We ran PET-OMAD-S (machine-learned potential) on Ca2GeAl (Cmcm, No. 63) and found that its bulk modulus is 47 GPa.
We ran optB88-vdW on CsRbSbF5 (Amm2, No. 38) and found that its volume is 20.4 Å³ per atom.
We ran r2SCAN meta-GGA on NaCeS2 (R-3m) and found that its volume is 24.9 Å³ per atom.
When ordered In0.75Ga0.25N (I-42m, No. 121) (+2% (001) biaxial strain) is calculated with B3LYP, the computed band gap is 1.17 eV.
When MgCd2SeSTe (Cm, No. 8) (+2% (001) biaxial strain) is calculated with HSE06 hybrid DFT, the lattice constant a is 14.65 Å, the lattice constant b is 4.436 Å, the lattice constant c is 5.991 Å, the density is 4.598 g/cm³, the mean distance to the nearest neighbour is 2.581 Å and the shortest distance from Mg to its first shell of neighbours is 2.467 Å.
We ran rev-vdW-DF2 on CdHg4Se4Te (I-4m2, No. 119) (remark: doubtful: it includes the strain energy of another functional's geometry) and found that its formation energy is -0.20 eV per atom.
We ran HSE06 hybrid DFT on Li2LaAlO4 (I-42m, No. 121) and found that its computed smallest direct gap is 6.776 eV.
We ran r²SCAN+rVV10 on Ge5SnS5Te (P3m1, No. 156) (-3.6% (0001) biaxial strain) (remark: doubtful: it relaxed to a cell whose proportions differ from the given one's by over 8%) and found that its lowest optical phonon at the zone centre (negative if imaginary) is 13.63 cm⁻¹.
When wurtzite InP (under uniaxial strain of +1.5% in the [1-100] direction) is calculated with r2SCAN meta-GGA, the energy relative to the unstrained cell is 1.688 meV/atom and the uniaxial stress, positive in tension is 1.416 GPa.
We ran HSE06 hybrid DFT on WAg5 (R32, No. 155) (remark: doubtful: the cells may be in different spin or electronic states, so their differences needn't come from the stated change) and found that its density of states within about 0.2 eV of the Fermi level is 0.701 states/eV per atom.
When ScAuF4 (P4/mmm, No. 123) is calculated with SevenNet-0 (machine-learned potential) (remark: doubtful: the cell is unstable against strain in DFT), the elastic constant C11 is 150.6 GPa, the elastic constant C12 is 116.8 GPa, the elastic constant C13 is 79.83 GPa, the elastic constant C33 is 235.0 GPa and the elastic constant C44 is -43.21 GPa.
We ran AM05 on In2AlGaP2Sb2 (Cm, No. 8) and found that its computed smallest direct gap is 0.272 eV.
When La3P2S (Immm) is calculated with WC (remark: without LO-TO splitting), the highest zone-center phonon is 263 cm⁻¹.
When HfSe2 (Pca21, No. 29) is calculated with SCAN+rVV10, the volume is 22.4 Å³ per atom.
When ZrTiPt2Si2 (P-4m2, No. 115) (-1.6% (100) biaxial strain) is calculated with DFT (PBEsol) (remark: doubtful), the static dielectric constant is 21.6.
We ran r²SCAN+SOC on Mg3ZnSe3Te (Pm) and found that its volume is 27.0 Å³ per atom.